Calculated properties

Task: estimate the LDA result for a Cl_Se center (site 3 of 3) in hexagonal Ta2Se3Te in P-6m2 (on 1 of 18 sublattice sites) (remark: doubtful: it includes the strain energy of another functional's geometry).
Answer: substitution energy E_sub -1.21 eV

Q: What does TM give for hcp yttrium?
A: The near-Fermi-level density of states (DOS, window half-width ≈ 0.4 eV) is 1.703 states/eV per atom.

Task: estimate the PBEsol result for a Mo_Si center (12-fold site) in C49 titanium disilicide (doped with 5% molybdenum).
Answer: near-Fermi-level density of states (DOS, window half-width ≈ 0.4 eV) 0.383 states/eV per atom

Task: estimate the optB88-vdW result for a Te_As center (site 1 of 2) in orthorhombic La5As4Sb in Immm (on 1 of 12 sublattice sites).
Answer: near-Fermi-level density of states (DOS, window half-width ≈ 0.4 eV) 0.156 states/eV per atom

Q: What does PBEsol give for a neutral Li_i center in monoclinic GeS2O8 in C2/m (periodic cell with 33 atoms)?
A: The total magnetization of the cell is 1 Bohr magnetons and the maximum spin magnetic moment on a single atom is 0.689 Bohr magnetons.

Task: estimate the r2SCAN result for an Al_Cu center in monoclinic Li2CuRhO4 in P2/m (on 1 of 4 sublattice sites).
Answer: near-Fermi-level density of states (DOS, window half-width ≈ 0.4 eV) 0.288 states/eV per atom, spin polarization near the Fermi level -31.22 %, total magnetization of the cell 3.748 Bohr magnetons and maximum spin magnetic moment on a single atom 0.629 Bohr magnetons

Q: What does r2SCAN give for a neutral V_Ga center (site 3 of 6) in monoclinic Ga6NAs4Sb in Cm (periodic cell with 36 atoms)?
A: The near-Fermi-level density of states (DOS, window half-width ≈ 0.4 eV) is 0.112 states/eV per atom.

Q: What does PBEsol give for cubic Na2MnH6 in Fm-3m?
A: The highest Γ-point phonon frequency of the simulation cell is 1736 1/cm, the maximum spin magnetic moment on a single atom is 3.016 Bohr magnetons, the Poisson's ratio (Hill) is 0.235, the polycrystalline longitudinal elastic wave velocity v_l is 4.710 km s⁻¹, the transverse elastic wave velocity in the polycrystal is 2.773 km s⁻¹ and the θ_D from the mean sound velocity is 415.8 K.